DFT results

When N on O's site next to Nb on Hf's site in monoclinic HfO2 (P21/c) (charge +1, spin 1/2, on the O site with 3 Hf at a mean 2.08 Å, about C1 symmetry, nucleus: Nb with 6 O at 1.92 to 2.20 Å and 1 N at 2.01 Å, part of the defect, 2.01 Å from the atom with the most spin) is calculated with DD-PBE0 on HSE06 geometries (remark: transition-metal guests' couplings missed their lab check; this charge is never the stable one), the isotropic ⁹³Nb hyperfine coupling a is -46.8 MHz and the axial ⁹³Nb hyperfine coupling b (A∥ = a + 2b) is -2.91 MHz.
We ran DD-PBE0 on HSE06 geometries on Nb_Zr-V_O in monoclinic ZrO₂ (charge +2, spin 1/2, on the O site with 3 Zr at a mean 2.09 Å, about C1 symmetry, nucleus: Nb with 6 O at 1.93 to 2.24 Å, part of the defect and with the most spin) (remark: transition-metal guests' couplings missed their lab check; much of the isotropic part may be the PAW potential's error; the PAW potential put a test molecule's isotropic part far off; the orbital term is left out, and may be large) and found that its isotropic ⁹³Nb hyperfine coupling a is 104 MHz.